Computed values

formula & case & method & remark & O 1s binding energy shift relative to O bonded to C in gas-phase HCOOH [eV] \\
\hline
α-cristobalite SiO$_2$(101) surface with 4.9 single silanol groups per nm² & O atom (in CHO2Ru; bonded to C and Ru; accepting an H bond from O; one of 2 alike) of the adsorbed product of the step O-Ru(C5H5)* + HCOOH → O-Ru(O2CH)* + CpH (earlier: RuCp2 binds at O-H and loses Cp as CpH), 0.61 nm⁻² coverage & HSE06 ΔSCF on r2SCAN+rVV10 geometries & not checked against measurements; the product may have lower forms & -0.49 \\